PET-OMat-S+D3(BJ) (machine-learned potential) predicts that monoclinic BiSb<sub>3</sub>Se<sub>2</sub>Te<sub>4</sub> (Cm) has a bulk modulus of 27 GPa. Stillinger-Weber (force field) gives CdHgZnTe3 (Cm) a bulk modulus of 46 GPa. SevenNet-l3i5 (machine-learned potential) gives trigonal ScHf<sub>2</sub>Zr<sub>2</sub>AlN<sub>2</sub> (P3m1) a bulk modulus of 130 GPa. PET-OMAD-S (machine-learned potential) predicts that monoclinic Au<sub>3</sub>CuSn<sub>4</sub> (C2/m) has a bulk modulus of 85 GPa. PBEsol predicts that tetragonal Zn<sub>4</sub>Se<sub>2</sub>TeS (I-42m) has a bulk modulus of 64 GPa. r²SCAN predicts that TaMo (Pm-3m) has a bulk modulus of 241 GPa. PET-OMAD-S+D3(BJ) (machine-learned potential) gives monoclinic BiSbSTe<sub>2</sub> (C2/m) a bulk modulus of 43 GPa. EAM (force field) gives hexagonal CoAg (P-6m2) a bulk modulus of 143 GPa. PBE predicts that rhombohedral GaAlNP (R3m) has a bulk modulus of 101 GPa. SevenNet-0 (machine-learned potential) predicts that trigonal Ba<sub>2</sub>CoCuO<sub>6</sub> (P-3m1) has a bulk modulus of 69 GPa. MACE-MPA-0 (machine-learned potential) predicts that Ag3Au5Zn8 (Pm-3m) has a bulk modulus of 106 GPa. r²SCAN gives face-centered cubic Pt a bulk modulus of 273 GPa. Experimentally, it has a bulk modulus of 282.7 GPa (fcc, 300 K). SevenNet-0 (machine-learned potential) gives triclinic As<sub>3</sub>PNb<sub>4</sub>O<sub>16</sub> (P1) a bulk modulus of 56 GPa. PET-OMat-S (machine-learned potential) gives monoclinic TiNbO<sub>4</sub> (Pc) a bulk modulus of 197 GPa. MACE-MPA-0 (machine-learned potential) gives orthorhombic RbKHgO<sub>2</sub> (Cmcm) a bulk modulus of 30 GPa. LDA gives fcc Ca (Fm-3m) a bulk modulus of 23 GPa. In the lab, it shows a bulk modulus of 17.6 GPa. MACE-MPA-0 (machine-learned potential) predicts that cubic MnCoFe<sub>4</sub>O<sub>8</sub> (F-43m) has a bulk modulus of 152 GPa. PW91 predicts that Cs2CaHgF6 (Fm-3m) has a bulk modulus of 53 GPa. EAM (force field) predicts that monoclinic FeCoPd<sub>4</sub> (Cm) has a bulk modulus of 185 GPa. PET-OMat-S+D3(BJ) (machine-learned potential) predicts that tetragonal Ca<sub>2</sub>MoWO<sub>8</sub> (I-4) has a bulk modulus of 81 GPa. PBEsol gives rock-salt NbC (Fm-3m) a bulk modulus of 322 GPa. In the lab, NbC (Fm-3m) shows a bulk modulus of 320 GPa (298 K, isothermal). PBE+D3(BJ) gives monoclinic ZrPtS<sub>2</sub>Se<sub>2</sub> (Pm) a bulk modulus of 43 GPa. PET-OMAD-S+D3(BJ) (machine-learned potential) gives tetragonal AlGa<sub>2</sub>BP<sub>4</sub> (P-42m) a bulk modulus of 101 GPa. PBE gives rhombohedral MgZnSi<sub>2</sub>O<sub>6</sub> (R3) a bulk modulus of 197 GPa.